First-principles data

Rh on Ru's site in amorphous Ru72B28, mean over sites by RPBE on r²SCAN geometries (remark: the same calculation in r2SCAN missed its lab check; a learned potential made the glass; sites were chosen for an easy hop of the host's atom) -> activation energy of the vacancy hop relative to Ru's own (barrier difference less binding) -0.28 eV
Zr on Ru's site in amorphous Ru50Ta50, mean over sites by PBEsol on r²SCAN geometries (remark: the same calculation in r2SCAN missed its lab check; a learned potential made the glass; some hops differ from the host atom's; only 2 sites gave a value; sites were chosen for an easy hop of the host's atom) -> activation energy of the vacancy hop relative to Ru's own (barrier difference less binding) -1.04 eV
Rh_Ru substitutional defect in amorphous Ru50Ta50, site average by r2SCAN meta-GGA (remark: this method missed its lab check; a learned potential made the glass; only 2 sites gave a value; sites were chosen for an easy hop of the host's atom) -> activation energy of the vacancy hop relative to Ru's own (barrier difference less binding) -0.08 eV
Ti_Ru substitutional defect in amorphous Ru70Ta30, site average by RPBE on r²SCAN geometries (remark: the same calculation in r2SCAN missed its lab check; a learned potential made the glass; only 2 sites gave a value; sites were chosen for an easy hop of the host's atom) -> activation energy of the vacancy hop relative to Ru's own (barrier difference less binding) -0.64 eV
Si_Ru substitutional defect in amorphous Ru70Ta30, site average by RPBE on r²SCAN geometries (remark: the same calculation in r2SCAN missed its lab check; a learned potential made the glass; sites were chosen for an easy hop of the host's atom) -> activation energy of the vacancy hop relative to Ru's own (barrier difference less binding) -0.20 eV
Rh_Ru substitutional defect in amorphous Ru50Ti50, site average by RPBE on r²SCAN geometries (remark: the same calculation in r2SCAN missed its lab check; a learned potential made the glass; sites were chosen for an easy hop of the host's atom) -> activation energy of the vacancy hop relative to Ru's own (barrier difference less binding) -0.22 eV
Cu_Ru substitutional defect in amorphous Ru72B28, site average by PBEsol on r²SCAN geometries (remark: the same calculation in r2SCAN missed its lab check; a learned potential made the glass; some hops differ from the host atom's; sites were chosen for an easy hop of the host's atom) -> activation energy of the vacancy hop relative to Ru's own (barrier difference less binding) -0.40 eV
Y on Ru's site in amorphous Ru50Ta50, mean over sites by RPBE on r²SCAN geometries (remark: the same calculation in r2SCAN missed its lab check; a learned potential made the glass; some hops end in hardly any well; only 2 sites gave a value; sites were chosen for an easy hop of the host's atom) -> activation energy of the vacancy hop relative to Ru's own (barrier difference less binding) -1.53 eV